{"formula": "adsorbed atomic Cu on Al/Cu-terminated CuAl(20-1) (C2/m phase)", "case": "top atoms shifted to the lowest form found in the cut's own cell, cell with β = 125°", "xc": "PBEsol", "remark": "the same calculation in r2SCAN missed its lab check on pure metals' adatoms; this form of the face wouldn't be stable in equilibrium", "activation energy for migration along [0-10] [eV]": 0.53, "E_a of diffusion ∥ [0-10], formation energy included, stoichiometric crystal at 300 °C [eV]": 1.30, "migration barrier across [0-10] [eV]": 1.30, "total activation energy of diffusion (E_form + E_mig), direction perpendicular to [0-10], stoichiometric crystal at 300 °C [eV]": 2.06}
{"formula": "surface reaction Ti(C2H4)(CH3)Cl2(a) → Ti(CH3)Cl2(a) + C2H4(a) over Al-terminated TiAl(110) (γ phase)", "xc": "harmonic transition-state theory on r²SCAN+rVV10//rev-vdW-DF2", "remark": "the same calculation in rev-vdW-DF2 missed its lab check on barriers; the slab's lower magnetic state isn't used", "log10 k_fwd (s⁻¹) at 200 °C": 5.8, "log10 k_fwd (s⁻¹) at 300 °C": 7.1, "log10 k_fwd (s⁻¹) at 400 °C": 8.0}
{"formula": "clean Cu(111) surface", "case": "N atom (bonded to 2 C) of intact adsorbed 1,2,4-triazole, coverage 1.14 per nm²", "xc": "r²SCAN+rVV10", "minimum N–C bond length [angstrom]": 1.32, "largest bonded N–C distance [angstrom]": 1.35, "height along the surface normal, measured from the adsorbate-free slab's topmost heavy atom [angstrom]": 4.4}
{"formula": "hydroxylated monoclinic HfO2(-111), with 2.3 terminal OH and 2.3 bridging OH per nm²", "case": "surface Hf atom (bonded to 6 O, and to N of the adsorbate; 1.8 Å below the adsorbate-free surface's top heavy atom) beside intact adsorbed 1,2,4-triazole, coverage 0.76 per nm²", "xc": "HSE06 ΔSCF on r²SCAN+rVV10 geometries", "remark": "its lab check passed, but had no case like this; its calibration, in a metal, may not carry over; less sure for a transition metal in a compound", "Hf 4f7/2 binding energy (referenced to the vacuum level of the adsorbate-free surface, calibrated to one measured line) [eV]": 21.43}
{"formula": "silicon-doped zinc blende AlN, 6.25% of cation sites, with vacancy compensation on 2.08% of cation sites", "case": "stress-free, one quasi-random Al44Si3N48 cell", "xc": "r²SCAN+rVV10", "ECN(Al)": 4.0, "mean Al bond length [angstrom]": 1.886, "ECN(Si)": 3.9, "mean Si bond length [angstrom]": 1.765, "ECN(N)": 3.9, "mean N bond length [angstrom]": 1.876}
{"formula": "added Al atom in a-La2Si2O7", "case": "charge +3, mean over cells", "xc": "r2SCAN", "remark": "not checked against measurements; a learned potential made the glass; a lower path may be missing", "migration barrier over 10 Å from the lowest-energy site [eV]": 3.53}
{"formula": "m-HfO2(001)/a-SiO2 heterostructure", "case": "O atom (bonded to 2 Si at 1.63 Å with an angle of 135°; 4.0 Å from the defect's centre; 4.5 Å into the amorphous SiO2 from the interface) at interstitial H (charge +1; 6.7 Å into the amorphous SiO2 from the interface) in a stack", "xc": "r²SCAN ΔSCF on HSE06 geometries", "remark": "atoms' shifts narrowly missed their lab check; one small model of the interface", "O 1s chemical shift relative to the same atom in the absence of the defect [eV]": 0.77}
{"formula": "α-AlF3(01-12) with an added AlF3 monomer", "case": "ligand transfer F* + BCl3 → Cl* + BFCl2, which hands Cl to the added Al atom (originally bonded to 5 F), 1.92 nm² cell", "xc": "transition-state theory on RPBE//r²SCAN+rVV10", "remark": "r2SCAN+rVV10 missed its lab check on barriers; a higher saddle may lie on the way; much of the barrier may be the way back from a partly reacted state; the barrier may be largely the molecule's release from another site", "log10 of the rate per empty site in s⁻¹ for gas-phase reactant at 1 Torr crossing the barrier at 150 °C": -8.6, "log10 of the rate per empty site in s⁻¹ for gas-phase reactant at 1 Torr crossing the barrier at 250 °C": -6.8, "log10 of the rate per empty site in s⁻¹ for gas-phase reactant at 1 Torr crossing the barrier at 350 °C": -5.5}
{"formula": "reaction TiCp2* + H* → Ti(Cp)* + CpH* on Si-terminated C54-TiSi2(111)", "xc": "harmonic transition-state theory on RPBE//rev-vdW-DF2", "remark": "the saddle is only one stage's, and another may be higher; DFT didn't follow the whole path", "log10 of the forward rate constant in s⁻¹ at 200 °C, per site at unit coverages": -7.9, "log10 of the forward rate constant in s⁻¹ at 300 °C, per site at unit coverages": -4.5, "log10 of the forward rate constant in s⁻¹ at 400 °C, per site at unit coverages": -2.0, "log10 k_b (s⁻¹ per site, unit coverages) at 300 °C": -6.8}
{"formula": "Re at the Σ5 symmetric tilt grain boundary with [001] tilt axis and (210) GB plane in bcc Mo", "case": "one solute atom per 0.89 nm²", "xc": "PBEsol", "remark": "only its sign in r2SCAN was checked against measurements", "ΔW_sep per solute atom (Rice-Wang), as-cleaved solute site, negative for embrittlement [eV]": 0.30}
{"formula": "aqueous reaction Si(OH)2(OSiH3)(CH(CH3)2) + HF → SiF(OH)2(CH(CH3)2) + SiH3(OH)", "case": "undissociated molecules at 1 mol/L in pure water, no explicit solvent", "xc": "r²SCAN-D4/SMD//B3LYP-D4", "remark": "checked against only a few measurements; the continuum hydrates HF too weakly", "Gibbs free energy change for the reaction at 25 °C [kJ/mol]": -34.6}
{"formula": "amorphous In-Zn oxide (In:Zn = 1:1)", "case": "H atom (neighbours In at 1.84 Å (which has 4 O), In at 2.16 Å (4 O), In at 2.35 Å (5 O), In at 2.41 Å (5 O); nearest O at 2.50 and 2.56 Å) at an O vacancy holding two H (charge +2; as one H on metal and a hydroxyl; the missing O was bonded to 4 In; nearest metals In at 1.9 Å, In at 2.2 Å, In at 2.3 Å, In at 2.3 Å and Zn at 3.5 Å)", "xc": "LAK on r²SCAN geometries", "remark": "such values missed their lab check, which had only other elements; a learned potential made the glass", "nuclear quadrupole coupling constant C_Q of ²H [MHz]": 0.039, "quadrupolar asymmetry": 0.10}
{"formula": "Si-N bond breaking by acid hydrolysis (H3O⁺, aqueous) in the Si(OH)3-NHBH2 cluster model of SiBN", "case": "3 further explicit waters, etchant at 1 mol/L, associative path", "xc": "ωB97M-V/C-PCM//B3LYP-D4", "remark": "this method missed its lab check; probably too high, as the hydronium must stay beside the bond", "Gibbs energy change ΔG for forming the prereaction complex from the separated reactants at 25 °C [kJ/mol]": 27.4, "free energy of the Si–O bond-forming transition state TS1 relative to the isolated reactants at 25 °C [kJ/mol]": 88.6, "Gibbs free energy of the intermediate (adduct) relative to the separated reactants at 25 °C [kJ/mol]": 69.1, "ΔG(TS2, Si–N cleavage + 2 H transfers) vs. separated reactants at 25 °C [kJ/mol]": 70.3, "free energy of the product complex with respect to the isolated reactants at 25 °C [kJ/mol]": 6.4}
{"formula": "amorphous SiO2 surface bearing 4.1 OH groups per nm²", "case": "reaction O-H* + MoF6 → O-MoF5* + HF at a full inhibitor layer of (dimethylamino)trimethylsilane (bound by SiMe3(NMe2) + H* → SiC3H9* + C2H7N; 2.8 per nm²), 1.45 nm² cell", "xc": "r²SCAN+rVV10", "remark": "not checked against measurements; one patch of a glass that a learned potential made; the slab has a lower form", "TS energy relative to separated reactants [eV]": 1.42, "energy barrier with respect to the adsorbed state [eV]": 1.78, "reaction energy from the separated reactants to the adsorbed products [eV]": 0.43, "ΔE_r for non-interacting reactants going to non-interacting products [eV]": 0.80}
{"formula": "one absorbed water molecule (undissociated or split into a hydroxyl pair) in amorphous InGaZnO4 at a reduced mass density of 4.75 g/cm³", "case": "at a site beside a void where it rests at charge 0 as two hydroxyls, with O bonded to Zn at 2.03 Å, Zn at 2.07 Å, In at 2.20 Å, and O bonded to Zn at 1.95 Å, In at 2.19 Å, Fermi level at the conduction band minimum, against water vapour", "xc": "DD-PBE0", "remark": "a learned potential made the glass; not checked against measurements, and a related check on crystals missed; without dispersion; one site in one model; includes a lasting rearrangement of the glass", "E_form, charge state 0 [eV]": -1.44}
{"formula": "oxygen vacancy (V_O) in the vicinity of the Al2O3/GaN(0001) interface", "case": "1.1 Å into the amorphous Al2O3 from interface 2, the N face, (000-1), of GaN against Al2O3, total charge 0, reaction: among the atoms of the O vacancy + H2, a step that breaks O-Al, Al-O, Al-Al, Al-H and O-H and forms Al-O, Al-H, Al-H, Al-O, Al-H, Al-O and Al-H", "xc": "HISS", "remark": "one path at one site in one model; a more direct path may be much lower; the start differs between HSE06 and r2SCAN; not checked against measurements", "E_a (forward) [eV]": 0.72}
{"formula": "first transition state in the aqueous cleavage of the Al-O bond of Al(OH)2(H2O)-OSi(OH)3 (a cluster model of a silicate of Al) by H3PO4", "case": "3 further explicit waters, etchant at 1 mol/L, a path on which the metal first binds the new group; at this point: Al-O forms", "xc": "B3LYP-D4/C-PCM", "aluminum–oxygen separation along the bond to the leaving group [angstrom]": 1.719, "imaginary frequency magnitude [cm⁻¹]": 52, "r(Al–O, forming) [angstrom]": 2.739, "entering group–reaction centre–leaving group angle [deg]": 79}
{"formula": "the aqueous cleavage of the Si-N bond of Si(NHSiH3)2F-NHSiH3 (a cluster model of silicon nitride) by water (helped by F⁻)", "case": "3 further explicit waters, etchant at 1 mol/L, associative path", "xc": "ωB97M-V/SMD//B3LYP-D4", "remark": "this method missed its lab check; ωB97M-V's Si-N barriers are far below those from measured etch rates", "ΔE‡_elec(gas) contribution to ΔG‡ (25 °C) [kJ/mol]": -51.8, "continuum solvation contribution to the Gibbs energy of activation at 25 °C [kJ/mol]": 42.7, "zero-point vibrational energy (ZPVE) contribution to the Gibbs energy of activation at 25 °C [kJ/mol]": 11.6, "thermal enthalpy term ΔH‡_therm of the Gibbs energy of activation at 25 °C [kJ/mol]": -2.6, "entropic contribution (−TΔS‡) to the Gibbs free energy of activation at 25 °C [kJ/mol]": 61.6}
{"formula": "O vacancy with added 2 H near the interface of amorphous Al2O3 on β-Ga2O3(-201)", "case": "1.1 Å into the β-Ga2O3 from interface 1", "xc": "r2SCAN", "remark": "one site in one model; the passivant doesn't stay bonded at the defect; includes a wider rearrangement of the stack; not checked against measurements", "binding energy (positive if bound) relative to 2 separate atoms of interstitial H 4.3 Å into the β-Ga2O3 (Fermi level at the VBM of β-Ga2O3) [eV]": 0.29, "binding energy (positive if bound) relative to 2 separate atoms of interstitial H 4.3 Å into the β-Ga2O3 (Fermi level at mid-gap of β-Ga2O3) [eV]": 0.15}
{"formula": "La2Si2O7 in non-crystalline form", "case": "reaction Si-O + H2O → Si-OH + H-O of one molecule with one Si-O bond, lowest found in a search over such bonds", "xc": "PBE0-D3(BJ) on r²SCAN+rVV10 geometries", "remark": "barely checked against measurements; a learned potential made the glass; probably about 0.2 eV too low, to judge by coupled cluster on molecules; the search is unsure in glasses with a metal; the attacked bond doesn't fully break", "transition-state energy relative to the gas-phase molecule and pristine glass [eV]": 0.34}
{"formula": "H–I bond scission in HI* to give H* and I* on Si-terminated tetragonal MoSi2(112) in the presence of 14.5 preadsorbed O per nm²", "case": "1.24 nm² cell", "xc": "RPBE//rev-vdW-DF2", "remark": "not checked against measurements; the surface itself rearranges; the layer has a lower arrangement that the search missed; may include a further rebuilding of the surface; the products may have a lower form, or attract", "ΔE_rxn (species adsorbed separately) [eV]": -1.51}
{"formula": "clean α-Al2O3(0001)", "case": "Hf atom (bonded to 4 N, and to 3 O of the surface) of intact adsorbed Hf(NEtMe)4, coverage 0.73 per nm²", "xc": "HSE06 ΔSCF on r²SCAN+rVV10 geometries", "remark": "its lab check passed, but had no case like this; its calibration, in a metal, may not carry over; less sure for a transition metal in a compound", "Hf 4f7/2 binding energy (referenced to the vacuum level of the adsorbate-free surface, calibrated to one measured line) [eV]": 22.00}
{"formula": "substitutional F on the Se site in freestanding 1T-HfSe2 monolayer", "xc": "r²SCAN+rVV10", "remark": "a shallow level, mostly set by the cell's size; depends on the cell's size; such values missed their lab check", "donor level (+/0) above E_v [eV]": 0.78, "donor level (+/0) below E_c [eV]": 0.17, "ε(+1/0) vs. vacuum [eV]": -5.11}
{"formula": "strontium-doped ZrO2 in the polar Pca2_1 phase, Sr on 3.12% of cation sites with compensating V_O on 1.56% of O sites", "case": "(001) film at +1% biaxial strain, one quasi-random Zr31SrO63 cell, uniform polarization reversal through the tetragonal structure", "xc": "r²SCAN+rVV10", "remark": "this method missed its lab check; the tetragonal structure is distorted; real films switch at far lower fields", "intrinsic switching field from the maximum slope of the energy path, forward [MV/cm]": 9.3, "intrinsic coercive field for backward switching, from the steepest slope of the energy path [MV/cm]": 4.7}
{"formula": "zinc-blende GaSb", "sg": "F-43m", "case": "C on Ga's site, charge +1", "xc": "PBEsol", "remark": "the host's gap nearly or wholly closes in this functional; sensitive to a small gap between the defect's levels", "harmonic carbon–antimony stretch constant for the 4 closest antimony atoms [eV/Å²]": 4.1}
{"formula": "cadmium telluride (CdTe)", "sg": "F-43m", "case": "(110) APB, after sliding sideways from the ideal structure, under 2% tensile biaxial strain in the plane, repeated every 30 Å", "xc": "TASK on r²SCAN geometries", "remark": "not checked against measurements", "computed narrowing of the energy gap E_g [eV]": 0.782, "valence band maximum relative to that of the perfect crystal [eV]": 0.572, "CBM shift relative to the perfect crystal [eV]": -0.210}
{"formula": "amorphous Ga-Zn oxide (Ga:Zn = 2:1)", "case": "Ga atom (neighbours O at 1.86, 1.88, 1.95 and 2.02 Å; H at 1.74 Å; nearest metal Ga at 2.86 Å; 1.63 Å from the defect) at an O vacancy holding two H (charge +2; as one H on metal and a hydroxyl; the missing O was bonded to 3 Ga; nearest metals Ga at 1.6 Å, Ga at 2.0 Å, Ga at 2.7 Å, Ga at 3.4 Å and Ga at 3.4 Å)", "xc": "LAK ΔSCF on r²SCAN geometries", "remark": "not checked against measurements; a learned potential made the glass; includes a lasting rearrangement of the glass; without the cell's charged background, about 0.2 eV higher per unit of positive charge", "Ga 2p core-level shift (CLS) from the mean Ga binding energy in the pristine film [eV]": 0.49}
{"formula": "isolated system of one neutral xenon atom and one neutral lanthanum atom", "case": "lowest electronic state found, relative to the separate atoms", "xc": "scalar-relativistic r²SCAN", "remark": "not checked against measurements; r2SCAN's free La atom has a configuration that isn't the lowest in CCSD(T)", "interaction potential at an internuclear distance of 1.2 Å [eV]": 170.7, "interaction potential at an internuclear distance of 1.3 Å [eV]": 123.5, "interaction potential at an internuclear distance of 1.4 Å [eV]": 89.81, "interaction potential at an internuclear distance of 1.5 Å [eV]": 65.42, "interaction potential at an internuclear distance of 1.6 Å [eV]": 47.41, "interaction potential at an internuclear distance of 1.8 Å [eV]": 24.58}
{"formula": "bare TiC(100)", "case": "reaction BuSH → C4H9S* + H* (by C-H scission; BuSH = butanethiol), 1.21 nm² cell, gas at 10 Pa", "xc": "transition-state theory on r²SCAN+rVV10", "remark": "this method missed its lab check on sticking probabilities; the product can fall back, so it assumes a further step that takes 1 s; with estimated vibrations", "log10 of the net rate per site in s⁻¹ at 150 °C, for this reaction in the absence of competing ones": -15.2, "log10 of the net rate per site in s⁻¹ at 250 °C, for this reaction in the absence of competing ones": -15.0, "log10 of the net rate per site in s⁻¹ at 350 °C, for this reaction in the absence of competing ones": -14.8, "log10 of the net rate per site in s⁻¹ at 450 °C, for this reaction in the absence of competing ones": -14.6}
{"formula": "4H-SiC", "sg": "P63mc", "case": "interstitial Rh, net spin 0 μB at charge +3 and 1 μB at charge +2", "xc": "HISS", "remark": "such values missed their lab check", "reorganization energy in charge state +3, from the optimized geometry of charge state +2 [eV]": 0.49, "HR factor, q = +3, starting at the q = +2 geometry": 7.3, "effective harmonic phonon energy of the q = +3 potential energy curve in the +3/+2 configuration coordinate diagram [meV]": 62, "reorganization energy in charge state +2, from the optimized geometry of charge state +3 [eV]": 0.46, "HR factor, q = +2, starting at the q = +3 geometry": 7.1, "effective harmonic phonon energy of the q = +2 potential energy curve in the +3/+2 configuration coordinate diagram [meV]": 59}
{"formula": "amorphous phase of In-Ga-Zn-O with 2:1:3 cation stoichiometry", "case": "O atom (bonded to 1 In and 3 Zn; 2.74 Å from the defect) at an O vacancy (charge +2; the missing O was bonded to 2 In and 2 Zn; nearest metals Zn at 2.5 Å, Zn at 2.5 Å, In at 2.5 Å, In at 3.0 Å and Zn at 3.1 Å)", "xc": "r2SCAN", "remark": "such values missed their lab check; a learned potential made the glass", "¹⁷O NMR quadrupolar coupling parameter C_Q [MHz]": -2.89, "quadrupolar asymmetry": 0.31}
{"formula": "HfF4(100)", "case": "reaction Hf* + 4 F* + 2 Zn(C2H5)2(g) → Hf vacancy + HfF2(C2H5)2(g) + 2 ZnF(C2H5)(g) at a top Hf atom (originally bonded to 6 F), 1.52 nm² cell", "xc": "rev-vdW-DF2//r²SCAN+rVV10", "remark": "r2SCAN+rVV10 missed its lab check on which materials etch", "overall reaction energy per removed atom [eV]": 4.87}